First-principles data

1. amorphous InGaO_x (In/Ga = 1/5), O atom (bonded to 3 Ga; 2.71 Å from the defect) at interstitial H (charge +1; as a hydroxyl; nearest metals Ga at 2.3 Å, Ga at 2.5 Å, Ga at 2.6 Å, Ga at 3.0 Å and Ga at 3.2 Å): LAK on r²SCAN geometries (remark: such values missed their lab check; a learned potential made the glass) ¹⁷O C_Q 5.53 MHz
2. amorphous In-Ga-Zn oxide (In:Ga:Zn = 2:3:1), O atom (bonded to 1 In and 2 Ga at 1.83 to 2.16 Å), defect-free, quenched sample 7: DFT (r2SCAN) (remark: such values missed their lab check; a learned potential made the glass) ¹⁷O C_Q 5.63 MHz, EFG asymmetry parameter η 0.25